First-principles data

Task: estimate the PBEsol result for the band of the symmetric Si-C stretch of CH3 bonded to Si (one mode per cell) at the reacting site after the step SiMe3(NMe2) → SiMe3* + NMe2* on W(110), with half a layer of O in threefold hollows (2×1) (1.1 nm² cell) (remark: such values missed their lab check in r2SCAN+rVV10; the product may have lower forms).
Answer: wave number (harmonic) 616 1/cm

Task: estimate the r2SCAN+rVV10 result for the reaction O-H* + O-SiH(NMe2)2* → (O)2SiH(NMe2)* + HNMe2 (later ligand exchange; following O-H* + SiH(NMe2)3 → O-SiH(NMe2)2* + HNMe2; the grafted Si is bonded to one O of the surface) on hydroxylated monoclinic HfO2(-111), with 2.3 terminal OH and 2.3 bridging OH per nm² (1.31 nm² cell) (remark: not checked against measurements).
Answer: reaction energy, separated-product limit, at the best site found 0.10 eV

Task: estimate the r2SCAN+rVV10 on rev-vdW-DF2 geometries result for an ordered monolayer of the carboxylic acid C12H24O2 (R-COOH → RCOO* + ½ H2, R = undecyl) on bare RuAl(110) (3.19 molecules per nm², 2 per cell) (remark: not checked against measurements; r2SCAN+rVV10's magnetism here may be an artefact).
Answer: SAM formation energy per molecule vs the unfunctionalized surface and gas-phase precursor (negative if exothermic) -2.17 eV and work function Φ of the uncoated substrate 4.81 eV

Task: estimate the HSE06 on r2SCAN geometries result for Cu interstitial at the perfect 1/3⟨11-20⟩(0001) screw dislocation in GaN [P6$_3$mc] (Burgers vector 1/3⟨11-20⟩, line along ⟨11-20⟩, core structure: shuffle set, in the middle of a six-membered ring, one defect per 12.7 Å of line) (remark: not checked against measurements).
Answer: equilibrium charge state q at the dislocation core for E$_F$ = E$_{VBM}$ + E$_g$/2 1 e, most stable charge state in the bulk with the Fermi level at mid-gap 1 e, ε(+2/+1) − E$_{VBM}$,bulk at the core 0.77 eV, ε(+1/0) − E$_{VBM}$,bulk at the core 2.57 eV and ε(0/-1) − E$_{VBM}$,bulk at the core 2.73 eV

Task: estimate the r2SCAN+rVV10 result for a surface O atom (bonded to H and 2 Zr, and to Hf of the adsorbate; 0.2 Å above the adsorbate-free surface's top heavy atom) beside the adsorbed product of the step O-HfCl3* + H2O → O-HfCl2(OH)* + HCl (earlier: HfCl4 binds at O-H and loses Cl as HCl) on hydroxylated monoclinic ZrO2(001), with 7.5 bridging OH per nm² (coverage 0.93 per nm²) (remark: the product may have lower forms).
Answer: O–H bond length 0.97 Å, d$_{min}$(O–Zr) 2.23 Å, maximum O–Zr bond length 2.46 Å and substrate–adsorbate bond distance d(O–Hf) 2.14 Å

Task: estimate the ωB97X-D3(BJ) result for the gas-phase formation of SiCl(OCH$_3$)$_3$ and HCl from SiCl$_2$(OCH$_3$)$_2$ and CH$_3$OH by protonolysis.
Answer: activation entropy ΔS‡ at 298 K and 1 bar for the singlet pathway from isolated reactants -175.9 J/(mol K) and ZPVE term in the enthalpy barrier for the singlet channel with respect to infinitely separated reactants 6.9 kJ/mol

Q: What does r2SCAN give for a defect pair of Y substituting for Hf and Y substituting for Zr in ordered Hf$_{0.5}$Zr$_{0.5}$O$_2$ [Pc] (alloy with ordered site occupancies, energetically preferred defect structure taken separately for each charge) (remark: not checked against measurements)?
A: The V$_{rel}$ (q = 0) is 17.9 Å^3, the formation energy sensitivity to equibiaxial tensile strain in the (001) plane for the defect with charge 0, ∂E$_{form}$/∂ε is -261 meV/% and the slope of defect formation energy vs. axial tensile strain, uniaxial stress in the [100] direction, q = 0 is -14 meV/%.

Task: estimate the r2SCAN on r2SCAN+rVV10 geometries result for one N2 molecule in amorphous SiOₓ with x = 1.75 (modelled as Si40O70) (at one cell's bottleneck, in a ring of 7 Si and 7 O atoms, centred 1.9 Å from the nearest atom of the undisturbed glass, closest contact N to O 2.51 Å) (remark: not checked against measurements; the glass is a bond-switching model).
Answer: overall permeation barrier along the optimal minimum-energy path (MEP) through the glass, referenced to the isolated gas species 1.48 eV and diffusion activation energy E$_D$ (maximum along the most favourable pathway through the glass, measured from the most stable site) 1.51 eV

Q: What does HSE06-D3(BJ)//r2SCAN+rVV10 give for the etch step (*Si)2(*SiI)SiI + NH3(g) → (*Si)2(*SiI)Si(NH2) + HI(g) (NH3 replacing I) on Si(100)-2×1 with the dangling bond of every dimer atom saturated by one I (simulation box with 1.18 nm² in-plane area) (remark: not checked against measurements; includes the strain of a crowded layer)?
A: The binding energy of the reactant to the surface (negative if bound) is -0.16 eV, the reaction energy from separated reactants to separated products is 0.48 eV, the energy of reaction from infinitely separated reactants to surface-bound products prior to desorption is 0.14 eV and the E$_{des}$ of the gaseous product is 0.35 eV.

Q: What does HSE06 (relaxed in HSE06) give for interstitial hydrogen in amorphous indium magnesium oxide (In:Mg = 5:1) (Fermi energy at E$_C$, chemical potential set by ½H$_2$) (remark: a learned potential made the glass; the activation energy is too high, to judge by measurements on In-Ga-Zn oxides)?
A: The standard deviation among samples of the sum E$_f$(most stable site) + long-range E$_m$, charge +1 is 0.16 eV.

Task: estimate the LAK on r2SCAN geometries result for an O atom (bonded to 4 In and 1 Zn; 3.71 Å from the defect) at interstitial H (charge -1; as a hydroxyl; nearest metals In at 2.6 Å, In at 2.8 Å, In at 2.8 Å, In at 2.8 Å and In at 3.2 Å) in a-InZnO (In:Zn = 2:1) (remark: such values missed their lab check; a learned potential made the glass; it may ionize in a larger cell; metals trap two of the electrons, and in HSE06 such forms are almost never as stable as charge +1; includes a lasting rearrangement of the glass).
Answer: ¹⁷O quadrupolar coupling constant C_Q 1.60 MHz

Q: What does PBEsol on HSE06 geometries give for a defect pair of Al substituting for Si and Ti substituting for Si in β-Si$_3$N$_4$ (charge 0, spin 1/2, about C1 symmetry, nucleus: Si with 4 N at 1.73 to 1.74 Å, 3.34 Å from the atom with the most spin)?
A: The integrated spin magnetization in the atom's Voronoi volume is 0.001 electrons.

Q: What does DD-PBE0 on HSE06 geometries give for a defect pair of N substituting for O and N substituting for O in InGaZnO$_4$ [P2/m] (Ga and Zn ordered in rows, charge -1, spin 1/2, on the O site with 2 Ga and 2 Zn at a mean 2.03 Å and the O site with 2 Ga and 2 Zn at a mean 2.03 Å, about C1 symmetry, nucleus: O with 1 Ga at 1.84 Å and 2 Zn at 1.92 to 2.02 Å, 2.83 Å from the atom with the most spin) (remark: the sign means little, as η is near 1)?
A: The eQV_zz/h at the ¹⁷O nucleus is 3.77 MHz.

Q: What does HSE06 ΔSCF give for an In atom (bonded to 4 O at 2.02 to 2.08 Å; 2.1 Å from the defect's centre; 3.7 Å into the amorphous In2O3 from the interface) at an O vacancy with added 2 H (charge +4; 5.2 Å into the amorphous In2O3 from the interface) in a stack of non-crystalline HfO$_2$ layer over a non-crystalline In$_2$O$_3$ underlayer (remark: atoms' shifts narrowly missed their lab check; one small model of the interface; includes a wider rearrangement of the stack; an unsure alignment; the passivant doesn't stay bonded at the defect)?
A: The E$_B$(In 3d, with defect) − E$_B$(In 3d, same atom without defect) is 0.35 eV.

Task: estimate the r2SCAN on HSE06 geometries result for Al on Ti's site next to interstitial H in anatase TiO2 [I41/amd] (charge +1, spin 1/2, about Cs symmetry, nucleus: O with 1 Al at 1.92 Å and 2 Ti at 1.92 to 1.97 Å, 2.63 Å from the atom with the most spin, mean of 2 alike) (remark: a lower, rearranged state exists).
Answer: eQV_zz/h at the ¹⁷O nucleus -1.42 MHz and integrated spin magnetization in the atom's Voronoi volume 0.050 electrons

Q: What does r2SCAN molecular dynamics give for the recoil ejection of AlO from the surface of initially adsorbate-free Al(111) slab with O added at an areal density of 7.3 nm⁻² (outward kick normal to the surface on all of AlO including shared ligands, 8 Al-Al, 1 Al-O, 2 O-Al bonds to the surface, Al 0.70 Å below the highest atom, A = 0.83 nm², T = 0 K) (remark: this method missed its lab check on differences between elements' cohesive energies; a weaker kick sends it skimming sideways, and might free it in the end; the threshold for a recoil of one of its atoms alone could be quite different)?
A: The ejection threshold energy, Al leaving as Al$_2$O is 11.4 eV.